With MACE-MPA-0 (machine-learned potential), we obtain for AgCuInTe3 (Cm) a Hill-averaged shear modulus G<sub>H</sub> of 10.83 GPa, a VRH Young's modulus of 29.74 GPa, a Poisson's ratio (Hill) of 0.374, a longitudinal sound velocity v<sub>l</sub> (polycrystalline) of 3.036 km s⁻¹, an isotropic aggregate V<sub>S</sub> of 1.363 km s⁻¹ and a Debye temperature derived from elastic moduli of 144.5 K.
Calculations on tetragonal Cu<sub>6</sub>MnCr (P4/mmm) with PET-OMat-S (machine-learned potential) (remark: not the ground state) yield a stiffness matrix element C44 of 66.97 GPa, a Poisson's ratio (Hill) of 0.342, a longitudinal sound velocity v<sub>l</sub> (polycrystalline) of 4.598 km s⁻¹, an isotropic aggregate V<sub>S</sub> of 2.253 km s⁻¹ and a Debye temperature derived from elastic moduli of 323.7 K.
Calculations on Cs2Te3 (Cmc21) (+1% uniaxial strain along [100]) with DFT-PBEsol yield a calculated lowest direct bandgap of 0.523 eV.
With DFT-PBEsol, we obtain for orthorhombic PdMn<sub>6</sub>Fe (Pmm2) a volume of 11 A^3/atom.